Calculated properties

Crystal & Symmetry & Case & Method & Remark & Result & observed \\
\hline
cuprite (Cu$_2$O) & - & +1% biaxial strain in the (110) plane & PBE0 & - & theoretical minimum direct band gap 2.784 eV & unstrained Cu2O (cuprite, Pn-3m): band gap = 2.2 eV \\
tetragonal Ga$_5$PAs$_4$ & I$\bar{4}$, tetragonal & - & GW (G₀W₀@HSE06) & - & theoretical minimum direct band gap 1.976 eV & GaP0.2As0.8 (alloy, F-43m): band gap = 1.65 eV (300 K, direct, electroreflectance) \\
MgCd5Te6 & C222 & - & RS-DDH & - & theoretical minimum direct band gap 1.817 eV & - \\
tetragonal Cs$_2$VOF$_5$ & I4mm, tetragonal & - & optB88-vdW & - & theoretical minimum direct band gap 2.890 eV & - \\
α-BeO & - & +5.4% shear strain between [11-20] and [0001] & hybrid DFT (HSE06) & - & theoretical minimum direct band gap 9.373 eV & unstrained BeO (P63mc): band gap = 10.6 eV \\
BaSrSTe & R3m & - & DFT (r2SCAN) & - & theoretical minimum direct band gap 2.470 eV & - \\
orthorhombic ZnS & Pmmn, orthorhombic & - & hybrid DFT (HSE06) & - & theoretical minimum direct band gap 3.317 eV & ZnS (β, F-43m): band gap = 3.6 eV (0 K) \\
InGa4Sb5 & I-4m2 & - & hybrid DFT (HSE06) & - & theoretical minimum direct band gap 0.568 eV & - \\
zinc-blende AlP & F$\bar{4}$3m, cubic & +1% biaxial strain in the (110) plane, other dimensions held & TASK & - & theoretical minimum direct band gap 4.714 eV & unstrained AlP (F-43m): smallest direct gap = 3.6 eV (298 K) \\
orthorhombic BaCaHf$_2$O$_6$ & Imm2, orthorhombic & - & GW (G₀W₀@PBEsol) & - & theoretical minimum direct band gap 5.763 eV & - \\
monoclinic Ba$_2$SrAl$_2$As$_4$ & C2/m, monoclinic & on the lattice of Ba2CaAl2As4 & mBJ & - & theoretical minimum direct band gap 0.725 eV & - \\
rhombohedral Zn$_5$S$_4$Se & R3m, rhombohedral & - & hybrid DFT (HSE06) & - & theoretical minimum direct band gap 2.662 eV & - \\
rhombohedral Zn$_2$Ga$_2$O$_5$ & R3m, rhombohedral & - & hybrid DFT (HSE06) & - & theoretical minimum direct band gap 3.007 eV; direction-averaged hole mass m$_h$ (harmonic mean) 1.363 m_e & - \\
monoclinic Ge$_2$BiSbSe$_5$ & Cm, monoclinic & -1% uniaxial strain along [100] & LAK & - & theoretical minimum direct band gap 0.383 eV & - \\
rhombohedral Cd$_4$Zn$_3$S$_5$Te$_2$ & R3m, rhombohedral & +1% biaxial strain in the (0001) plane, other dimensions held & r2SCAN+rVV10 & doubtful: the gap is so narrow that the bands may be crossed or inverted & theoretical minimum direct band gap 0.051 eV & - \\
rhombohedral HfSeH$_2$ & R3m, rhombohedral & - & hybrid DFT (HSE06) & - & theoretical minimum direct band gap 1.317 eV & - \\
monoclinic HfZrS$_4$ & P2/m, monoclinic & -2% uniaxial strain along [010] & HSE06+D3 & - & theoretical minimum direct band gap 1.664 eV; strain energy per atom 4.188 meV atom⁻¹; tension-positive uniaxial stress -2.844 GPa & - \\
GaAl3AsSb3 & R3m & +1.5% uniaxial strain along [1-100] & r2SCAN+D4+SOC & - & theoretical minimum direct band gap 0.349 eV & - \\
hexagonal CsMgI$_3$ & P6$_3$/mmc, hexagonal & - & hybrid DFT (HSE06) & - & theoretical minimum direct band gap 4.280 eV & band gap = 4.8 eV (CsNiCl3 type, approximate value) \\
monoclinic Au$_2$Ga$_2$S$_3$Se & C2, monoclinic & - & HISS & - & theoretical minimum direct band gap 2.092 eV; direction-averaged hole mass m$_h$ (harmonic mean) 0.476 m_e & - \\
Sr2HfTe4 & Pbam & - & hybrid DFT (HSE06) & - & theoretical minimum direct band gap 1.091 eV & - \\
tetragonal Ba$_3$PtO$_4$ & I4/mmm, tetragonal & +1% biaxial strain in the (001) plane & hybrid DFT (HSE06) & - & theoretical minimum direct band gap 3.091 eV; strain energy per atom 3.459 meV atom⁻¹; average in-plane normal stress (+ tensile, − compressive) 2.997 GPa & - \\
tetragonal Al$_2$BP$_3$ & I$\bar{4}$m2, tetragonal & - & DFT-PBEsol & - & theoretical minimum direct band gap 0.896 eV & - \\
monoclinic Na$_2$H$_2$ClF$_3$ & Pm, monoclinic & - & DFT (r2SCAN) & - & theoretical minimum direct band gap 5.608 eV & - \\
rhombohedral CdTl$_4$P$_4$S & R3m, rhombohedral & on the lattice of CdIn4P4S & PBE0 & - & theoretical minimum direct band gap 0.661 eV & - \\
rhombohedral Ca$_2$In$_4$SO$_7$ & R3m, rhombohedral & - & GW (G₀W₀@r2SCAN) & - & theoretical minimum direct band gap 3.021 eV & - \\
rhombohedral SrBi$_2$HfO$_6$ & R3, rhombohedral & - & BLYP & - & theoretical minimum direct band gap 3.348 eV & - \\
monoclinic Cs$_4$SiGeS$_6$ & Cm, monoclinic & - & DD-r2SCANH & - & theoretical minimum direct band gap 5.010 eV & - \\
InAl2P3 & I-4m2 & at 6 GPa & PBEsol+D3(BJ) & - & theoretical minimum direct band gap 1.576 eV & - \\
trigonal SnGeSi$_4$ & P3m1, trigonal & at 2 GPa & hybrid DFT (HSE06) & - & theoretical minimum direct band gap 0.966 eV & - \\
rhombohedral Li$_4$BaSb$_2$ & R$\bar{3}$m, rhombohedral & - & GW (G₀W₀@PBEsol) & - & theoretical minimum direct band gap 1.739 eV & - \\
tetragonal InAl$_4$Sb$_5$ & I$\bar{4}$m2, tetragonal & -1.6% biaxial strain in the (001) plane & hybrid DFT (HSE06) & - & theoretical minimum direct band gap 1.742 eV & - \\